Simulation summary

With DFT-r2SCAN, we obtain for ZnO (P63mc) with Nb on 2.78% of the Zn sites (1.2×10²¹ cm⁻³) (periodic array of neutral dopants, at the undoped r2SCAN lattice, site symmetry m, no spin-orbit coupling) (remark: not checked against measurements; another form is close in energy, and other methods may prefer it; dopant states pin the Fermi level, so the carrier count is an estimate) a mean energy of the second-lowest majority-spin Nb d level in the conduction band (above the valence band edge) of 4.42 eV, a bottom of the second-lowest majority-spin Nb d level in the conduction band (above the valence band edge) of 4.11 eV, a top of the second-lowest majority-spin Nb d level in the conduction band (above the valence band edge) of 4.77 eV, a filling of the second-lowest majority-spin Nb d level in the conduction band of 0.0 % and a share on Nb of the second-lowest majority-spin Nb d level in the conduction band of 48 %.